When CuAsO2 [C2] is calculated with r2SCAN shifted to the HSE06 gap, the refractive index at 589 nm (along b) is 2.05, the refractive index at 589 nm (along c) is 2.19 and the refractive index at 589 nm (perpendicular to the bc plane) is 2.31. We ran r²SCAN on LaAl3Ge2 [P63/mmc] and found that its states at the Fermi level per eV per atom of its element (La 5d) is 0.40, its states at the Fermi level per eV per atom of its element (La 4f) is 0.18, its states at the Fermi level per eV per atom of its element (Al 3p) is 0.28, its states at the Fermi level per eV per atom of its element (Ge 4s) is 0.087 and its states at the Fermi level per eV per atom of its element (Ge 4p) is 0.17.